Simulation summary

the B₂H₆ + bare wurtzite ZnO(101̄0) system (coverage 0.75 per nm², reacted: 1 of its B on 1 O, 1 of its H on 1 Zn, 1 of its B on 1 Zn, rearranged, and in the adsorbate 1 B-H bond opened) was studied in r2SCAN+rVV10 (remark: not checked against measurements; other products may be lower), where its reactive adsorption energy E_ads vs. gas-phase adsorbate (more negative = stronger binding) equals -1.77 eV.
Within rev-vdW-DF2, ClF₃ adsorbate on the clean (0001) surface of titanium (coverage 0.84 per nm², reacted: split into Cl (on Ti) and 3 × F (on Ti), 3 Cl-F bonds opened) (remark: the same calculation in r2SCAN+rVV10 missed its lab check; the program warned about an electronic state) is found to have a reactive adsorption energy E_ads vs. gas-phase adsorbate (more negative = stronger binding) of -17.91 eV.
BCl3 adsorbed on fluorinated α-Al2O3(0001), with 5.1 terminal F and 5.1 bridging F per nm² (coverage 0.73 per nm², reacted: split into BCl2 (on F) and Cl (on Al), 1 B-Cl bond opened) was studied in rev-vdW-DF2//r2SCAN+rVV10 (remark: not checked against measurements; other products may be lower), where its reactive adsorption energy E_ads vs. gas-phase adsorbate (more negative = stronger binding) equals -0.71 eV.
O₃ on GaN(0001) covered by Cl at three-quarters of a monolayer, counted per top Ga atom (coverage 0.95 per nm², reacted: 2 of its O on 1 Ga, Cl came loose from the slab, and in the surface 4 Ga-Cl bonds opened and 2 Ga-Cl bonds formed) was studied in HSE06-D3//r2SCAN+rVV10 (remark: not checked against measurements; the slab has an unscreened polarization field; other products may be lower), where its reactive adsorption energy E_ads vs. gas-phase adsorbate (more negative = stronger binding) equals -0.08 eV.
Within rev-vdW-DF2//r2SCAN+rVV10, SiH2Cl2 adsorbed on AlN(0001), with three F for every four top Al atoms (coverage 1.00 per nm², reacted: split into SiH2Cl (on Al and F) and Cl (on Al), 1 Si-Cl bond opened) (remark: not checked against measurements; the slab has an unscreened polarization field; other products may be lower) is found to have a reactive adsorption energy E_ads vs. gas-phase adsorbate (more negative = stronger binding) of -1.64 eV.
Within HSE06-D3//r2SCAN+rVV10, Br₂ adsorbed on the clean m-HfO₂(1̄11) surface (coverage 0.76 per nm², reacted: split into Br (on Hf) and Br (on O), 1 Br-Br bond opened) (remark: not checked against measurements; other products may be lower) is found to have a reactive adsorption energy E_ads vs. gas-phase adsorbate (more negative = stronger binding) of -1.28 eV.
Within rev-vdW-DF2//r2SCAN+rVV10, MoCl5 adsorbed on bare Si0.5Ge0.5(100), with buckled dimers (p(2×2)) (coverage 0.82 per nm², reacted: split into MoCl3 (on Ge and Si) and 2 × Cl (on Si), 2 Mo-Cl bonds opened) (remark: the same calculation in r2SCAN+rVV10 missed its lab check; one random arrangement of the alloy; other products may be lower) is found to have a reactive adsorption energy E_ads vs. gas-phase adsorbate (more negative = stronger binding) of -3.65 eV.
adsorbed F₂ on rutile TiO₂(110) after fluorination to 5.2 terminal plus 5.2 bridging F per nm² (coverage 0.87 per nm², reacted: split into 2 × F (on Ti), 1 F-F bond opened) was studied in RPBE-D3//r2SCAN+rVV10 (remark: not checked against measurements; depends on the slab's thickness; the surface is metastable, as it has a lower form; other products may be lower), where its reactive adsorption energy E_ads vs. gas-phase adsorbate (more negative = stronger binding) equals -1.65 eV.
PCl₃ adsorbed on clean cubic TaN(100) (distorted) (coverage 0.65 per nm², reacted: split into P (on N and Ta) and 3 × Cl (on Ta), 3 P-Cl bonds opened) was studied in rev-vdW-DF2 (remark: the same calculation in r2SCAN+rVV10 missed its lab check; the thin slab distorts; the surface is metastable, as it has a lower form), where its reactive adsorption energy E_ads vs. gas-phase adsorbate (more negative = stronger binding) equals -6.42 eV.
MoOCl₄ on clean CoSi₂(111) with a Si-Co-Si trilayer termination (coverage 0.91 per nm², reacted: split into MoOCl2 (on Co and Si), Cl (on Si) and Cl (on Co and Si), 2 Mo-Cl bonds opened) was studied in r2SCAN+rVV10 (remark: not checked against measurements; other products may be lower), where its reactive adsorption energy E_ads vs. gas-phase adsorbate (more negative = stronger binding) equals -4.41 eV.
GaMe3 adsorbed on Ge(100)-(2×1), with one SH and one H on each dimer, and every SH on the same side of the row (coverage 0.78 per nm², reacted: split into GaC2H7S (with SH from the surface, unbound) and CH3 (on Ge), 1 Ga-C bond opened) was studied in RPBE-D3//r2SCAN+rVV10 (remark: not checked against measurements; other products may be lower), where its reactive adsorption energy E_ads vs. gas-phase adsorbate (more negative = stronger binding) equals -0.87 eV.
SiF₄ on the clean bixbyite Y₂O₃(111) surface (coverage 0.52 per nm², reacted: split into SiF3 (on O and Y) and F (on Y), 1 Si-F bond opened) was studied in HSE06-D3//r2SCAN+rVV10 (remark: not checked against measurements; other products may be lower), where its reactive adsorption energy E_ads vs. gas-phase adsorbate (more negative = stronger binding) equals -3.04 eV.
O₂ adsorbate on the clean (110) surface of niobium (coverage 0.81 per nm², reacted: split into 2 × O (on Nb), 1 O-O bond opened) was studied in rev-vdW-DF2 (remark: the same calculation in r2SCAN+rVV10 missed its lab check), where its reactive adsorption energy E_ads vs. gas-phase adsorbate (more negative = stronger binding) equals -9.74 eV.
Within HSE06-D3//r2SCAN+rVV10, OH adsorbed on α-cristobalite SiO₂(101) with 4.9 Cl per nm² (coverage 0.61 per nm², reacted: its O on 1 Si, Cl came loose from the slab, and in the surface 1 Si-Cl bond opened) (remark: not checked against measurements; other products may be lower) is found to have a reactive adsorption energy E_ads vs. gas-phase adsorbate (more negative = stronger binding) of -1.20 eV.
Within r2SCAN+rVV10, RuO₄ on Si(100)(2×1) with a single NH₂ and a single H on each dimer, the NH₂ groups aligned on one side of the row (coverage 0.85 per nm², reacted: split into RuO (on Si) and 3 × O (on Si), 3 Ru-O bonds opened) (remark: not checked against measurements; other products may be lower) is found to have a reactive adsorption energy E_ads vs. gas-phase adsorbate (more negative = stronger binding) of -8.19 eV.
Within vdW-DF2, PH3 adsorbed on bare Ru(10-10) (coverage 1.09 per nm², reacted: split into PH (on Ru) and 2 × H (on Ru), 2 P-H bonds opened) (remark: the same calculation in r2SCAN+rVV10 missed its lab check; other products may be lower) is found to have a reactive adsorption energy E_ads vs. gas-phase adsorbate (more negative = stronger binding) of -2.27 eV.
CF₂ adsorbed on OH-terminated amorphous Ta₂O₅ (4.7 OH nm⁻²) (coverage 0.79 per nm², reacted: CHF2 (with H from the surface, on O)) was studied in ωB97M-V//r2SCAN+rVV10 (remark: not checked against measurements; one small patch, and a learned potential made the glass; the surface is metastable, as it has a lower form; other products may be lower), where its reactive adsorption energy E_ads vs. gas-phase adsorbate (more negative = stronger binding) equals -3.18 eV.